TiCrC2 (#166), (11-20) face, film 8.8 angstroms in thickness
functional: DFT-PBEsol
remark: doubtful
vacuum work function: 4.5 eV

Y3Al2 (#136), (100) face, film 8.2 angstroms in thickness
functional: DFT-PBE
mean NN distance: 2.985 Å
vertical distance between the film's topmost and bottommost nuclei: 7.388 Å
shortest interatomic distance: 2.764 Å